Relaxed structures from a DFT study of the reaction N-H* + P(NMe2)3 → N-P(NMe2)2* + HNMe2 (first ligand exchange) on β-Si3N4(0001) with 6.0 NH2 and 6.0 NH per nm²

They can include metastable forms, forms that only their symmetry keeps from distorting, and reference structures, such as a clean host or a free molecule. Many lattices were held, and may come from another functional. Learned potentials proposed many of the starting structures, and made any amorphous part.

A slab (6 C, 63 H, 72 N, 1 P and 45 Si atoms), relaxed in r2SCAN+rVV10 with the first 60 atoms held:
187
Lattice="13.1581 0 0 -6.5791 11.3953 0 0 0 27.5" pbc="T T F"
H 10.907 0.976 6
H 6.859 1.361 6
H 1.971 1.461 6
H 4.328 4.775 6
H 0.28 5.159 6
H 8.55 5.26 6
H -2.251 8.573 6
H 6.859 8.958 6
H 1.971 9.058 6
H 4.546 1.866 6.36
H -0.657 2.727 6.36
H 9.268 3.005 6.359
H -2.033 5.664 6.36
H 5.922 6.525 6.36
H 2.69 6.803 6.359
H 4.546 9.463 6.36
H -0.657 10.323 6.36
H -3.89 10.602 6.359
N 8.772 0 7.197
Si 10.487 0.212 7.197
Si 7.731 1.378 7.197
Si 1.52 2.207 7.197
N -0.203 2.392 7.197
N 4.609 2.426 7.197
N 8.752 2.779 7.197
N 2.193 3.798 7.197
Si 3.908 4.011 7.197
Si 1.152 5.177 7.197
Si 8.099 6.006 7.197
N -1.97 6.225 7.197
N 6.376 6.19 7.197
N 2.173 6.577 7.197
N -4.386 7.597 7.197
Si -2.672 7.809 7.197
Si 7.731 8.975 7.197
Si 1.52 9.804 7.197
N -0.203 9.989 7.197
N 4.609 10.023 7.197
N -4.406 10.375 7.197
N 4.386 0 8.649
N 10.985 1.02 8.649
N 1.97 1.372 8.649
N 6.782 1.406 8.649
Si 5.059 1.591 8.649
Si -1.152 2.42 8.649
Si 9.251 3.586 8.649
N -2.193 3.798 8.649
N 4.406 4.818 8.649
N 0.203 5.205 8.649
N 8.549 5.171 8.649
Si -1.52 5.39 8.649
Si 5.427 6.218 8.649
Si 2.672 7.384 8.649
N 4.386 7.597 8.649
N -2.173 8.617 8.649
N 1.97 8.969 8.649
N 6.782 9.003 8.649
Si 5.059 9.188 8.649
Si -1.152 10.017 8.649
Si -3.908 11.183 8.649
N 8.773 0 10.128
Si 10.494 0.2 10.101
Si 7.739 1.39 10.1
Si 1.506 2.208 10.101
N -0.219 2.393 10.094
N 4.617 2.414 10.094
N 8.76 2.793 10.095
N 2.193 3.799 10.132
Si 3.914 3.999 10.102
Si 1.158 5.189 10.102
Si 8.085 6.007 10.102
N -1.963 6.211 10.095
N 6.361 6.19 10.095
N 2.181 6.59 10.095
N -4.386 7.598 10.134
Si -2.665 7.797 10.102
Si 7.738 8.988 10.102
Si 1.506 9.806 10.1
N -0.219 9.989 10.093
N 4.618 10.01 10.094
N -4.399 10.39 10.095
N 4.387 0.002 11.647
N 10.993 1.001 11.553
N 1.954 1.378 11.555
N 6.795 1.421 11.552
Si 5.077 1.589 11.556
Si -1.163 2.408 11.555
Si 9.243 3.6 11.559
N 10.963 3.797 11.65
N 4.412 4.803 11.556
N 0.215 5.219 11.557
N 8.531 5.175 11.557
Si -1.506 5.384 11.557
Si 5.416 6.208 11.555
Si 2.667 7.401 11.555
N 4.386 7.597 11.647
N -2.168 8.6 11.556
N 1.954 8.973 11.552
N 6.795 9.018 11.557
Si 5.074 9.184 11.556
Si -1.163 10.006 11.554
Si -3.91 11.2 11.556
N -0.152 2.428 12.933
N 4.567 2.456 12.938
N 8.746 2.728 12.944
N -2.019 6.25 12.939
N 6.421 6.223 12.938
N 2.173 6.528 12.94
N -0.158 10.015 12.935
N 4.559 10.047 12.938
N -4.402 10.324 12.939
Si 10.476 0.227 13.017
Si 7.72 1.36 13.018
Si 1.541 2.213 13.016
Si 3.901 4.027 13.019
Si 1.146 5.164 13.018
Si 8.115 6.011 13.017
Si -2.681 7.825 13.018
Si 7.725 8.963 13.018
Si 1.537 9.808 13.012
N 8.773 0.001 13.165
N 2.196 3.803 13.184
N -4.385 7.599 13.184
H 4.159 1.822 13.625
H 9.516 2.663 13.613
H -0.491 3.108 13.615
H -2.443 5.617 13.619
H 2.928 6.488 13.625
H 6.082 6.904 13.618
H 4.133 9.415 13.618
H -3.641 10.274 13.618
H -0.492 10.706 13.61
N 10.928 1.139 14.406
N 6.727 1.26 14.423
N 2.1 1.379 14.424
N 4.343 4.929 14.427
N 0.144 5.095 14.427
N 8.674 5.176 14.427
N -2.237 8.726 14.426
N 6.721 8.9 14.426
N 2.087 8.991 14.435
H 11.911 1.351 14.518
H 8.362 4.219 14.538
H -0.525 5.844 14.549
H -1.255 8.94 14.545
H 6.053 9.651 14.54
H 1.785 0.426 14.55
H 6.072 2.001 14.627
H 5.325 5.132 14.555
H 1.75 8.047 14.574
H 7.191 0.894 15.249
H 10.502 0.858 15.282
H 2.022 1.913 15.28
H 3.918 4.596 15.283
H 0.652 4.909 15.283
H 8.573 5.702 15.286
H -2.651 8.385 15.284
H 7.225 8.719 15.285
H 1.945 9.563 15.263
H 8.669 2.36 16.078
H 4.23 9.528 16.173
H 10.191 3.13 16.542
C 9.33 2.569 16.923
H 4.916 10.957 16.982
C 4.426 9.998 17.15
H 6.014 0.22 17.283
H 2.335 8.335 17.26
P 8.702 0.003 17.372
N 9.768 1.321 17.531
H 8.788 3.206 17.639
H 5.114 9.349 17.703
N 3.206 10.171 17.942
C 2.585 8.873 18.19
H 11.558 2.053 18.336
C 6.207 0.316 18.355
N 1.006 11.365 18.642
H 5.965 1.346 18.66
C 10.651 1.534 18.667
H 3.288 8.25 18.753
H 1.675 8.992 18.778
H -1.054 11.036 18.888
H 10.933 0.576 19.105
H 10.176 2.152 19.444
C 7.939 0.04 20.046
H 2.388 11.096 20.183
H 7.846 1.062 20.443
H 0.702 10.785 20.638

A slab (4 C, 56 H, 71 N, 1 P and 45 Si atoms), relaxed in r2SCAN+rVV10 with the first 60 atoms held:
177
Lattice="13.1581 0 0 -6.5791 11.3953 0 0 0 27.5" pbc="T T F"
H 10.907 0.976 6
H 6.859 1.361 6
H 1.971 1.461 6
H 4.328 4.775 6
H 0.28 5.159 6
H 8.55 5.26 6
H -2.251 8.573 6
H 6.859 8.958 6
H 1.971 9.058 6
H 4.546 1.866 6.36
H -0.657 2.727 6.36
H 9.269 3.005 6.359
H -2.033 5.664 6.36
H 5.922 6.525 6.36
H 2.689 6.803 6.359
H 4.546 9.463 6.36
H -0.657 10.323 6.36
H -3.89 10.602 6.359
N 8.772 0 7.197
Si 10.487 0.212 7.197
Si 7.731 1.379 7.197
Si 1.52 2.207 7.197
N -0.203 2.392 7.197
N 4.609 2.426 7.197
N 8.752 2.779 7.197
N 2.193 3.798 7.197
Si 3.908 4.011 7.197
Si 1.152 5.177 7.197
Si 8.099 6.006 7.197
N -1.97 6.225 7.197
N 6.376 6.191 7.197
N 2.173 6.577 7.197
N -4.386 7.597 7.197
Si -2.672 7.809 7.197
Si 7.731 8.975 7.197
Si 1.52 9.804 7.197
N -0.203 9.989 7.197
N 4.609 10.023 7.197
N -4.406 10.375 7.197
N 4.386 0 8.649
N 10.985 1.02 8.649
N 1.97 1.372 8.649
N 6.783 1.406 8.649
Si 5.059 1.591 8.649
Si -1.152 2.42 8.649
Si 9.251 3.586 8.649
N -2.193 3.799 8.649
N 4.406 4.818 8.649
N 0.203 5.205 8.649
N 8.549 5.171 8.649
Si -1.52 5.389 8.649
Si 5.427 6.218 8.649
Si 2.672 7.384 8.649
N 4.386 7.597 8.649
N -2.173 8.617 8.649
N 1.97 8.969 8.649
N 6.782 9.003 8.649
Si 5.059 9.188 8.649
Si -1.152 10.017 8.649
Si -3.908 11.183 8.649
Si 10.492 0.202 10.1
Si 7.739 1.389 10.102
Si 1.506 2.208 10.101
N -0.218 2.394 10.092
N 4.618 2.413 10.096
N 8.76 2.791 10.095
N 2.192 3.799 10.132
Si 3.913 3.997 10.101
Si 1.158 5.19 10.102
Si 8.085 6.005 10.102
N -1.962 6.211 10.094
N 6.36 6.19 10.094
N 2.182 6.591 10.096
N -4.385 7.596 10.13
Si -2.665 7.797 10.099
Si 7.74 8.986 10.1
Si 1.506 9.804 10.102
N -0.219 9.987 10.094
N 4.615 10.01 10.093
N -4.399 10.389 10.094
N 2.193 11.393 10.128
N 10.99 1.007 11.549
N 4.386 0 11.648
N 1.954 1.377 11.554
N 6.798 1.416 11.555
Si 5.081 1.586 11.558
Si -1.163 2.411 11.553
Si 9.243 3.598 11.56
N 10.963 3.8 11.648
N 4.408 4.802 11.555
N 0.215 5.225 11.557
N 8.527 5.172 11.556
Si -1.507 5.387 11.557
Si 5.415 6.206 11.554
Si 2.667 7.4 11.558
N -2.17 8.6 11.553
N 1.948 8.969 11.561
N 6.794 9.011 11.55
Si 5.076 9.185 11.55
Si -1.164 10.005 11.554
Si -3.912 11.199 11.555
N 4.385 7.598 11.651
N -0.153 2.43 12.93
N 4.573 2.453 12.939
N 8.745 2.727 12.944
N 6.415 6.215 12.94
N -2.026 6.253 12.938
N 2.181 6.523 12.949
N -0.159 10.018 12.938
N 4.575 10.061 12.926
N -4.411 10.324 12.935
Si 10.483 0.238 13.017
Si 7.722 1.361 13.027
Si 1.54 2.21 13.016
Si 3.902 4.02 13.015
Si 1.144 5.159 13.019
Si 8.11 6.003 13.018
Si -2.696 7.824 13.01
Si 7.718 8.962 13.014
Si 1.536 9.817 13.018
N 2.197 3.8 13.182
N 8.76 7.594 13.175
N 2.2 11.394 13.161
H 4.175 1.82 13.633
H 9.5 2.674 13.631
H -0.492 3.111 13.611
H -2.455 5.618 13.613
H 2.966 6.431 13.598
H 6.079 6.901 13.617
H -3.652 10.268 13.618
H -0.484 10.724 13.603
H 4.256 9.431 13.656
N 10.921 1.149 14.416
N 6.743 1.243 14.434
N 2.098 1.378 14.425
N 4.347 4.925 14.425
N 0.133 5.086 14.417
N 8.675 5.178 14.426
N -2.264 8.749 14.399
N 6.719 8.894 14.426
H 1.786 0.423 14.547
H 11.904 1.371 14.501
H 5.334 5.12 14.536
H -0.546 5.825 14.54
H 1.814 7.979 14.456
H -1.293 9.02 14.473
N 1.995 8.979 14.466
H 8.38 4.221 14.567
H 6.095 9.67 14.601
H 6.101 1.98 14.681
H 7.174 0.78 15.228
H 10.579 0.695 15.258
H 2.005 1.908 15.282
H 3.953 4.551 15.281
H 0.617 4.875 15.28
H 8.628 5.715 15.282
H -2.635 8.419 15.28
H 7.221 8.637 15.266
P 2.678 9.671 15.853
H 2.547 6.391 15.984
H -0.088 9.005 15.998
H 4.845 7.327 16.265
H 1.165 7.315 16.608
N 1.316 10.43 16.576
C 2.217 7.083 16.776
N 3.022 8.293 16.805
C 0.068 9.726 16.802
H -0.773 10.431 16.799
C 4.429 8 17.032
H 5.004 8.928 17.018
H 9.15 0.47 17.44
H 2.299 6.558 17.736
C 1.645 11.331 17.668
H 7.421 0.672 17.797
H 0.062 9.187 17.764
H 4.559 7.526 18.014
H 1.777 10.804 18.627

A slab (4 C, 56 H, 71 N, 1 P and 45 Si atoms), relaxed in r2SCAN+rVV10 with the first 60 atoms held:
177
Lattice="13.1581 0 0 -6.5791 11.3953 0 0 0 27.5" pbc="T T F"
H 10.907 0.976 6
H 6.859 1.361 6
H 1.971 1.461 6
H 4.328 4.775 6
H 0.28 5.159 6
H 8.55 5.26 6
H -2.251 8.573 6
H 6.859 8.958 6
H 1.971 9.058 6
H 4.546 1.866 6.36
H -0.657 2.727 6.36
H 9.269 3.005 6.359
H -2.033 5.664 6.36
H 5.922 6.525 6.36
H 2.689 6.803 6.359
H 4.546 9.463 6.36
H -0.657 10.323 6.36
H -3.89 10.602 6.359
N 8.772 0 7.197
Si 10.487 0.212 7.197
Si 7.731 1.379 7.197
Si 1.52 2.207 7.197
N -0.203 2.392 7.197
N 4.609 2.426 7.197
N 8.752 2.779 7.197
N 2.193 3.798 7.197
Si 3.908 4.011 7.197
Si 1.152 5.177 7.197
Si 8.099 6.006 7.197
N -1.97 6.225 7.197
N 6.376 6.191 7.197
N 2.173 6.577 7.197
N -4.386 7.597 7.197
Si -2.672 7.809 7.197
Si 7.731 8.975 7.197
Si 1.52 9.804 7.197
N -0.203 9.989 7.197
N 4.609 10.023 7.197
N -4.406 10.375 7.197
N 4.386 0 8.649
N 10.985 1.02 8.649
N 1.97 1.372 8.649
N 6.783 1.406 8.649
Si 5.059 1.591 8.649
Si -1.152 2.42 8.649
Si 9.251 3.586 8.649
N -2.193 3.799 8.649
N 4.406 4.818 8.649
N 0.203 5.205 8.649
N 8.549 5.171 8.649
Si -1.52 5.389 8.649
Si 5.427 6.218 8.649
Si 2.672 7.384 8.649
N 4.386 7.597 8.649
N -2.173 8.617 8.649
N 1.97 8.969 8.649
N 6.782 9.003 8.649
Si 5.059 9.188 8.649
Si -1.152 10.017 8.649
Si -3.908 11.183 8.649
Si 10.492 0.2 10.1
Si 7.74 1.39 10.1
Si 1.506 2.209 10.101
N -0.218 2.394 10.094
N 4.616 2.414 10.094
N 8.76 2.792 10.094
N 2.193 3.8 10.13
Si 3.913 3.998 10.1
Si 1.159 5.189 10.101
Si 8.086 6.007 10.101
N -1.961 6.211 10.094
N 6.36 6.19 10.095
N 2.183 6.591 10.097
N -4.386 7.597 10.13
Si -2.665 7.797 10.101
Si 7.738 8.987 10.101
Si 1.506 9.804 10.101
N -0.218 9.987 10.092
N 4.616 10.008 10.097
N -4.4 10.389 10.093
N 2.193 11.393 10.123
N 10.99 1.005 11.549
N 4.385 0.001 11.641
N 1.953 1.377 11.554
N 6.795 1.422 11.551
Si 5.078 1.586 11.553
Si -1.163 2.408 11.555
Si 9.245 3.602 11.557
N -2.193 3.799 11.648
N 4.411 4.8 11.556
N 0.215 5.221 11.556
N 8.532 5.177 11.555
Si -1.506 5.386 11.556
Si 5.418 6.205 11.558
Si 2.667 7.399 11.56
N -2.168 8.6 11.553
N 1.949 8.969 11.559
N 6.795 9.012 11.556
Si 5.076 9.184 11.559
Si -1.165 10.007 11.551
Si -3.912 11.2 11.553
N 4.386 7.595 11.657
N -0.159 2.41 12.937
N 4.573 2.446 12.94
N 8.744 2.735 12.941
N 6.422 6.217 12.941
N -2.017 6.252 12.938
N -0.16 10.021 12.93
N 4.578 10.062 12.937
N -4.404 10.326 12.935
Si 10.48 0.235 13.014
Si 7.722 1.367 13.014
Si 1.535 2.204 13.018
Si 3.901 4.012 13.013
Si 1.142 5.153 13.017
Si 8.118 6.009 13.018
N 2.177 6.522 12.952
Si -2.683 7.826 13.015
Si 7.726 8.965 13.017
Si 1.534 9.827 13.008
N 8.775 0.008 13.133
N 2.196 3.795 13.176
N -4.386 7.599 13.179
H 4.164 1.812 13.627
H 9.502 2.678 13.623
H -0.505 3.076 13.629
H -2.445 5.619 13.616
H 2.971 6.406 13.585
H 6.089 6.905 13.618
H -3.647 10.281 13.619
H -0.494 10.706 13.612
H 4.267 9.449 13.688
N 10.881 1.134 14.431
N 6.748 1.256 14.434
N 2.103 1.378 14.426
N 4.338 4.918 14.421
N 0.135 5.069 14.417
N 8.684 5.181 14.425
H 1.833 8 14.443
N -2.237 8.734 14.418
N 6.742 8.89 14.436
H 5.322 5.124 14.541
H -0.541 5.81 14.546
H -1.256 8.957 14.524
N 2.001 9.005 14.461
H 1.787 0.427 14.563
H 11.858 1.311 14.616
H 6.101 2.002 14.643
H 8.384 4.226 14.563
H 6.076 9.628 14.624
H 10.396 0.79 15.254
H 7.257 0.941 15.253
H 2.036 1.917 15.279
H 3.929 4.566 15.278
H 0.626 4.862 15.277
H 8.633 5.717 15.282
H -2.638 8.398 15.284
H 7.261 8.647 15.271
H 3.733 7.295 15.417
P 2.288 9.797 15.924
H -0.034 7.581 16.107
H 5.231 7.628 16.266
C 4.145 7.768 16.309
N 3.84 9.188 16.326
H 1.606 7.039 16.504
C 0.78 7.664 16.847
H -0.731 9.901 16.772
N 1.212 9.038 17.037
H 3.768 7.245 17.204
H 5.541 9.736 17.418
H 4.219 10.926 17.432
C 0.112 9.882 17.483
C 4.452 9.857 17.461
H 0.463 10.907 17.619
H 0.417 7.252 17.796
H -0.268 9.517 18.445
H 4.102 9.458 18.428

A slab (4 C, 56 H, 71 N, 1 P and 45 Si atoms), relaxed in r2SCAN+rVV10 with the first 60 atoms held:
177
Lattice="13.1581 0 0 -6.5791 11.3953 0 0 0 27.5" pbc="T T F"
H 10.907 0.976 6
H 6.859 1.361 6
H 1.971 1.461 6
H 4.328 4.775 6
H 0.28 5.159 6
H 8.55 5.26 6
H -2.251 8.573 6
H 6.859 8.958 6
H 1.971 9.058 6
H 4.546 1.866 6.36
H -0.657 2.727 6.36
H 9.269 3.005 6.359
H -2.033 5.664 6.36
H 5.922 6.525 6.36
H 2.689 6.803 6.359
H 4.546 9.463 6.36
H -0.657 10.323 6.36
H -3.89 10.602 6.359
N 8.772 0 7.197
Si 10.487 0.212 7.197
Si 7.731 1.379 7.197
Si 1.52 2.207 7.197
N -0.203 2.392 7.197
N 4.609 2.426 7.197
N 8.752 2.779 7.197
N 2.193 3.798 7.197
Si 3.908 4.011 7.197
Si 1.152 5.177 7.197
Si 8.099 6.006 7.197
N -1.97 6.225 7.197
N 6.376 6.191 7.197
N 2.173 6.577 7.197
N -4.386 7.597 7.197
Si -2.672 7.809 7.197
Si 7.731 8.975 7.197
Si 1.52 9.804 7.197
N -0.203 9.989 7.197
N 4.609 10.023 7.197
N -4.406 10.375 7.197
N 4.386 0 8.649
N 10.985 1.02 8.649
N 1.97 1.372 8.649
N 6.783 1.406 8.649
Si 5.059 1.591 8.649
Si -1.152 2.42 8.649
Si 9.251 3.586 8.649
N -2.193 3.799 8.649
N 4.406 4.818 8.649
N 0.203 5.205 8.649
N 8.549 5.171 8.649
Si -1.52 5.389 8.649
Si 5.427 6.218 8.649
Si 2.672 7.384 8.649
N 4.386 7.597 8.649
N -2.173 8.617 8.649
N 1.97 8.969 8.649
N 6.782 9.003 8.649
Si 5.059 9.188 8.649
Si -1.152 10.017 8.649
Si -3.908 11.183 8.649
Si 10.492 0.2 10.1
Si 7.739 1.39 10.1
Si 1.506 2.208 10.101
N -0.218 2.394 10.094
N 4.616 2.413 10.094
N 8.761 2.793 10.095
N 2.193 3.799 10.13
Si 3.914 3.998 10.1
Si 1.159 5.188 10.1
Si 8.087 6.008 10.101
N -1.961 6.212 10.094
N 6.36 6.19 10.095
N 2.183 6.589 10.095
N -4.386 7.598 10.13
Si -2.665 7.798 10.102
Si 7.738 8.987 10.101
Si 1.505 9.804 10.099
N -0.219 9.987 10.094
N 4.617 10.009 10.096
N -4.4 10.39 10.094
N 2.193 11.393 10.123
N 10.99 1.005 11.55
N 6.794 1.423 11.55
N 4.385 0.001 11.645
N 1.954 1.377 11.554
Si 5.078 1.586 11.555
Si -1.163 2.408 11.555
Si 9.246 3.603 11.558
N -2.192 3.799 11.65
N 4.411 4.802 11.555
N 0.216 5.221 11.553
N 8.535 5.179 11.555
Si -1.505 5.387 11.557
Si 5.42 6.205 11.557
Si 2.668 7.397 11.557
N -2.17 8.601 11.556
N 1.952 8.967 11.554
N 6.795 9.014 11.556
Si 5.076 9.185 11.558
Si -1.165 10.006 11.555
Si -3.912 11.199 11.555
N 4.387 7.595 11.657
N -0.158 2.408 12.937
N 4.575 2.451 12.941
N 8.741 2.737 12.941
N 6.426 6.217 12.94
N -2.011 6.256 12.94
N -0.161 10.011 12.933
N 4.569 10.059 12.936
N -4.407 10.327 12.94
Si 10.474 0.235 13.013
Si 7.717 1.37 13.016
Si 1.536 2.204 13.017
Si 3.901 4.016 13.013
Si 1.142 5.151 13.014
Si 8.123 6.011 13.018
N 2.178 6.521 12.953
Si -2.674 7.83 13.025
Si 7.725 8.962 13.018
Si 1.533 9.828 12.997
N 8.77 0.01 13.131
N 2.196 3.795 13.175
N -4.382 7.602 13.182
H 4.173 1.817 13.632
H 9.495 2.685 13.628
H -0.505 3.075 13.628
H -2.434 5.623 13.62
H 2.975 6.395 13.582
H 6.092 6.906 13.616
H -3.648 10.282 13.621
H -0.507 10.669 13.633
H 4.198 9.437 13.651
N 10.88 1.125 14.435
N 6.746 1.262 14.434
N 2.102 1.38 14.428
N 4.333 4.933 14.417
N 0.133 5.057 14.411
N 8.688 5.186 14.428
H 1.885 7.988 14.376
N -2.245 8.725 14.44
N 6.724 8.882 14.428
N 2.048 8.995 14.433
H 5.316 5.138 14.544
H 1.786 0.43 14.566
H 11.859 1.301 14.616
H 8.38 4.234 14.575
H -0.535 5.799 14.565
H -1.271 8.912 14.645
H 6.073 9.638 14.6
H 6.11 2.012 14.66
H 7.237 0.897 15.243
H 10.403 0.783 15.262
H 2.037 1.92 15.281
H 3.912 4.598 15.275
H 0.612 4.8 15.264
H 8.639 5.73 15.28
H -2.742 8.433 15.271
H 7.22 8.627 15.272
H 3.771 7.535 15.432
P 1.906 9.768 15.921
H 0.984 7.062 16.034
C 3.836 7.802 16.487
N 0.507 9.026 16.593
H -0.636 7.265 16.705
N 3.289 9.126 16.714
C 0.409 7.595 16.794
H 4.899 7.794 16.759
H 3.334 7.018 17.08
H -0.144 10.859 17.349
H -1.338 9.554 17.439
C -0.271 9.792 17.545
H 0.776 7.287 17.788
C 3.436 9.574 18.085
H 3.051 10.594 18.182
H 4.495 9.576 18.372
H 0.014 9.593 18.592
H 2.895 8.936 18.806

A slab (4 C, 56 H, 71 N, 1 P and 45 Si atoms), relaxed in r2SCAN+rVV10 with the first 60 atoms held:
177
Lattice="13.1581 0 0 -6.5791 11.3953 0 0 0 27.5" pbc="T T F"
H 10.907 0.976 6
H 6.859 1.361 6
H 1.971 1.461 6
H 4.328 4.775 6
H 0.28 5.159 6
H 8.55 5.26 6
H -2.251 8.573 6
H 6.859 8.958 6
H 1.971 9.058 6
H 4.546 1.866 6.36
H -0.657 2.727 6.36
H 9.268 3.005 6.359
H -2.033 5.664 6.36
H 5.922 6.525 6.36
H 2.69 6.803 6.359
H 4.546 9.463 6.36
H -0.657 10.323 6.36
H -3.89 10.602 6.359
N 8.772 0 7.197
Si 10.487 0.212 7.197
Si 7.731 1.378 7.197
Si 1.52 2.207 7.197
N -0.203 2.392 7.197
N 4.609 2.426 7.197
N 8.752 2.779 7.197
N 2.193 3.798 7.197
Si 3.908 4.011 7.197
Si 1.152 5.177 7.197
Si 8.099 6.006 7.197
N -1.97 6.225 7.197
N 6.376 6.19 7.197
N 2.173 6.577 7.197
N -4.386 7.597 7.197
Si -2.672 7.809 7.197
Si 7.731 8.975 7.197
Si 1.52 9.804 7.197
N -0.203 9.989 7.197
N 4.609 10.023 7.197
N -4.406 10.375 7.197
N 4.386 0 8.649
N 10.985 1.02 8.649
N 1.97 1.372 8.649
N 6.782 1.406 8.649
Si 5.059 1.591 8.649
Si -1.152 2.42 8.649
Si 9.251 3.586 8.649
N -2.193 3.798 8.649
N 4.406 4.818 8.649
N 0.203 5.205 8.649
N 8.549 5.171 8.649
Si -1.52 5.39 8.649
Si 5.427 6.218 8.649
Si 2.672 7.384 8.649
N 4.386 7.597 8.649
N -2.173 8.617 8.649
N 1.97 8.969 8.649
N 6.782 9.003 8.649
Si 5.059 9.188 8.649
Si -1.152 10.017 8.649
Si -3.908 11.183 8.649
Si 10.492 0.201 10.102
Si 7.739 1.389 10.101
Si 1.505 2.209 10.101
N -0.22 2.393 10.095
N 4.616 2.414 10.094
N 8.762 2.791 10.094
N 2.192 3.799 10.13
Si 3.913 3.998 10.101
Si 1.159 5.189 10.101
Si 8.086 6.007 10.101
N -1.961 6.212 10.095
N 6.36 6.19 10.095
N 2.183 6.59 10.096
N -4.386 7.597 10.128
Si -2.665 7.797 10.1
Si 7.739 8.987 10.1
Si 1.506 9.803 10.102
N -0.218 9.988 10.093
N 4.616 10.009 10.096
N -4.4 10.39 10.093
N 2.193 11.393 10.127
N 4.384 0.004 11.642
N 10.99 1.003 11.555
N 1.953 1.378 11.554
N 6.794 1.422 11.551
Si 5.077 1.589 11.556
Si -1.163 2.407 11.559
Si 9.247 3.601 11.557
N 4.411 4.801 11.556
N 0.216 5.221 11.556
N 8.534 5.176 11.554
Si -1.505 5.387 11.559
Si 5.419 6.204 11.557
Si 2.668 7.396 11.558
N -2.169 8.603 11.55
N 1.948 8.966 11.562
N 6.795 9.016 11.553
Si 5.076 9.183 11.555
Si -1.167 10.009 11.552
Si -3.912 11.202 11.552
N -2.192 3.799 11.652
N 4.387 7.595 11.656
N -0.158 2.41 12.941
N 4.576 2.453 12.942
N 8.746 2.73 12.939
N 6.426 6.218 12.938
N -2.009 6.259 12.941
N 2.184 6.517 12.95
N -0.168 10.018 12.933
N 4.562 10.054 12.935
N -4.403 10.327 12.933
Si 10.469 0.231 13.017
Si 7.718 1.366 13.017
Si 1.537 2.205 13.019
Si 3.902 4.019 13.017
Si 1.144 5.153 13.017
Si 8.122 6.009 13.017
Si -2.677 7.832 13.016
Si 7.732 8.962 13.009
Si 1.523 9.82 13.009
N 8.766 0.002 13.146
N 2.197 3.795 13.177
N -4.382 7.598 13.174
H 4.171 1.819 13.632
H 9.501 2.678 13.625
H -0.5 3.083 13.629
H -2.441 5.628 13.619
H 2.974 6.404 13.591
H 6.092 6.904 13.616
H 4.183 9.426 13.639
H -3.64 10.275 13.61
H -0.514 10.678 13.63
N 10.881 1.117 14.438
N 6.745 1.269 14.436
N 2.105 1.376 14.426
N 4.333 4.939 14.417
N 0.137 5.069 14.416
N 8.687 5.18 14.423
H 1.859 7.957 14.383
N -2.264 8.749 14.42
N 6.732 8.898 14.417
H -0.545 5.804 14.548
N 1.996 8.968 14.452
H 1.793 0.423 14.557
H 11.856 1.314 14.615
H 6.107 2.023 14.647
H 8.383 4.226 14.561
H 5.314 5.142 14.554
H -1.292 8.947 14.624
H 6.087 9.664 14.555
H 10.4 0.792 15.27
H 7.253 0.944 15.251
H 2.034 1.911 15.282
H 3.893 4.63 15.275
H 0.624 4.852 15.276
H 8.633 5.716 15.28
H 4.201 8.036 15.339
H -2.762 8.461 15.252
H 7.227 8.678 15.272
P 1.836 9.66 15.978
H 0.58 7.144 16.16
C 4.187 8.358 16.38
H 4.783 9.285 16.471
H -1.075 7.603 16.598
N 0.313 9.178 16.567
C -0.015 7.788 16.809
N 2.823 8.517 16.857
H 4.687 7.584 16.973
H -1.544 10.068 16.994
H -0.136 11.133 17.146
C -0.495 10.116 17.316
H 0.18 7.491 17.852
C 2.814 8.794 18.286
H -0.465 9.917 18.4
H 1.792 8.955 18.637
H 3.41 9.685 18.554
H 3.228 7.937 18.827
